DFT results

a-InGaZnO$_{4}$ (cooling rate 270 K/ps), In atom (neighbours O at 2.06, 2.07, 2.09 and 2.09 Å; nearest metal In at 3.40 Å; 3.56 Å from the defect) at an O vacancy holding one H (charge 0; as H on metal; the missing O was bonded to 2 In, 1 Ga and 1 Zn; nearest metals In at 2.1 Å, Zn at 2.2 Å, In at 2.3 Å, Ga at 3.2 Å and Ga at 3.4 Å) by LAK on r2SCAN geometries (remark: a learned potential made the glass; it may ionize in a larger cell; this form is never the stable one in HSE06) -> N$_{s}$↑ − N$_{s}$↓ in the atom's PAW sphere 0.002 electrons, l = 1 projected spin population in the atom's PAW augmentation sphere -0.001 electrons, net spin of d character in the atom's projector augmented-wave sphere 0.000 electrons